We ran r2SCAN+rVV10 on a surface Rh atom (bonded to 9 Rh, and to N of the adsorbate; 0.2 Å above the adsorbate-free surface's top heavy atom; one of 2 alike) beside intact adsorbed SiMe2(NMe2)2 on clean (111) surface of rhodium (1.01 nm⁻² coverage) and found that its smallest bonded Rh–Rh distance is 2.69 Å, its maximum bond distance r_max(Rh–Rh) is 2.77 Å and its rhodium–nitrogen bond distance to the adsorbate is 2.23 Å.
We ran optB88-vdW//rev-vdW-DF2 on Ta(CH3NCH2)(N(CH3)2)4 adsorbed on Al-terminated Al3Ta(110) (remark: the same calculation in rev-vdW-DF2 missed its lab check) and found that its formation energy referenced to solid Ta and gas-phase CH4, NH3 and H2 is 6.94 eV.
We ran RPBE at r2SCAN's lattice on the (Sc_{Si} + C_{i}) complex in 4H-SiC (4H polytype, charge -2, Cs symmetry, local vibrational mode: the 3rd highest of 3, in a phonon gap) (remark: its lab check passed, but had no case like this) and found that its harm. freq. is 650 cm⁻¹.
When HF adsorbed on Mo(321) precovered with 7.2 F per nm² (1.11 nm² cell) is calculated with r2SCAN+rVV10//rev-vdW-DF2 (remark: the same calculation in rev-vdW-DF2 missed its lab check on clean surfaces; an adsorbed state may be short-lived), the adsorption energy E_ads (negative = bound) is -0.51 eV and the shift in adsorption energy vs. the clean surface (positive if weaker) is 0.15 eV.
When an In atom (bonded to 5 O; 3.71 Å from the defect) at interstitial H (charge +1; as a hydroxyl; nearest metals Ga at 2.5 Å, Zn at 2.5 Å, Zn at 2.6 Å, Zn at 2.7 Å and In at 2.8 Å) in non-crystalline In–Ga–Zn oxide with [In]:[Ga]:[Zn] = 1:1:4 is calculated with DFT-r2SCAN (remark: such values missed their lab check, which had only other elements; a learned potential made the glass), the quadrupole coupling constant C_Q of ¹¹⁵In is 154 MHz and the asymmetry parameter η of the electric field gradient tensor is 0.33.
We ran harmonic transition-state theory on RPBE//rev-vdW-DF2 on the reaction (Cp)* → cyclo[CCHCHCHCH]* + H* on Al-terminated θ-CuAl2(001) (remark: a much lower path may exist) and found that its lg(k_fwd/s⁻¹) at 200 °C is -2.6, its lg(k_fwd/s⁻¹) at 300 °C is -0.1, its lg(k_fwd/s⁻¹) at 400 °C is 1.7 and its log10 of the reverse rate constant in s⁻¹ at 300 °C, per site at unit coverages is 0.2.
We ran PBEsol ΔSCF on r2SCAN+rVV10 geometries on a surface Si atom (bonded to 3 Si, and to C of the adsorbate; 0.4 Å below the adsorbate-free surface's top heavy atom) beside intact adsorbed HCHO on unpassivated silicon (100) in the p(2×2) tilted-dimer structure (0.85 nm⁻² coverage) and found that its Si 2p3/2 XPS binding energy referred to the vacuum level of the surface before adsorption and calibrated to a single measured peak is 104.16 eV and its Si 2p3/2 BE shift from the substrate signal is -0.18 eV.
When the reaction CH2CCHC* → CHCCHC* + H* on Ni/Si-terminated NiSi(010) (axes b < a < c) is calculated with RPBE//rev-vdW-DF2 (remark: the surface itself rearranges), the energy barrier for the surface reaction from the adsorbed initial state is 1.29 eV.
When the reaction Ga* + 3 F* + PMe3(g) → Ga vacancy + GaF3(PMe3)(g) at a top Ga atom (originally bonded to 5 F) on GaF3(01-12) at its fivefold site (2.01 nm² surface cell) is calculated with r2SCAN+rVV10 (remark: not checked against measurements), the ΔE_rxn per atom removed (overall reaction) is 2.91 eV.
We ran harmonic transition-state theory on RPBE//rev-vdW-DF2 on the reaction SiCl* → Cl* + Si* on Si-terminated ZrSi2(021) (axes c < a < b) and found that its lg(k_fwd/s⁻¹) at 200 °C is 2.7, its lg(k_fwd/s⁻¹) at 300 °C is 4.4, its lg(k_fwd/s⁻¹) at 400 °C is 5.6 and its log10 of the reverse rate constant in s⁻¹ at 300 °C, per site at unit coverages is 3.3.
We ran LAK on r2SCAN geometries on a Zn atom (neighbours O at 1.90, 2.01, 2.02 and 2.05 Å; H at 1.71 Å; nearest metal Zn at 2.88 Å; 1.71 Å from the defect) at an O vacancy holding two H (charge +1; as two H on metals; the missing O was bonded to 2 In and 1 Ga; nearest metals Ga at 1.7 Å, In at 2.1 Å, Zn at 3.1 Å, In at 3.3 Å and Zn at 3.3 Å) in non-crystalline In–Ga–Zn oxide with [In]:[Ga]:[Zn] = 5:1:6 (remark: a learned potential made the glass; the structure isn't a minimum in HSE06; the isotropic part lacks core polarization; this form is never the stable one in HSE06) and found that its isotropic HFCC of ⁶⁷Zn is -69.6 MHz, its smallest-magnitude principal value of the ⁶⁷Zn hyperfine tensor is -46.5 MHz, its ⁶⁷Zn HFC tensor principal value of intermediate magnitude is -69.7 MHz and its ⁶⁷Zn hyperfine coupling A_zz (largest-magnitude principal value) is -92.6 MHz.
When an O atom (neighbours In at 1.97 Å (which has 5 O), In at 2.08 Å (6 O), In at 2.12 Å (6 O); 3.8 Å from the defect) at an O vacancy (charge +2; the missing O was bonded to 3 In and 1 Zn; nearest metals In at 2.1 Å, Zn at 2.5 Å, In at 2.6 Å, In at 2.6 Å and In at 3.5 Å) in amorphous In-Zn oxide (In:Zn = 1:1) is calculated with DFT-r2SCAN (remark: such values missed their lab check; a learned potential made the glass; includes a lasting rearrangement of the glass), the C_Q (e²qQ/h) of ¹⁷O is 6.47 MHz and the asymmetry parameter η of the electric field gradient tensor is 0.42.
When the gas-phase dissociative ionization e⁻ + ZrCpMe2 → ZrCpMe + CH3⁺ + 2 e⁻ is calculated with CCSD(T)//ωB97X-D3(BJ) (remark: not checked against measurements), the thermochemical threshold E_th(0 K) is 12.79 eV.
When the step Si2H6* + I* → SiH3SiH2* + HI* on Mo3Si(110) with Si termination is calculated with optB88-vdW//rev-vdW-DF2 (remark: not checked against measurements; an adsorbate has partly split), the surface reaction energy ΔE, each adsorbate in its own cell is 0.66 eV.
We ran r2SCAN-D4//ωB97X-D3(BJ) on the gas-phase dissociative electron attachment e⁻ + BiF5 → BiF4 + F⁻ (remark: not checked against measurements) and found that its thermochemical threshold E_th(0 K) is -0.76 eV.
We ran ωB97M-V//PBE0-D3(BJ) on the gas-phase reaction ZrCp(OiPr)3 → ZrCpH(OiPr)2 + Me2CO (remark: not checked against measurements; the saddle lies below the separated products) and found that its one-step enthalpy of the transition state relative to the reactants at 298 K is 186.9 kJ/mol, its ΔG‡ (298 K, 1 bar), one step is 192 kJ/mol, its ΔG‡ (500 K, 1 bar), one step is 194 kJ/mol and its ΔG‡ (700 K, 1 bar), one step is 197 kJ/mol.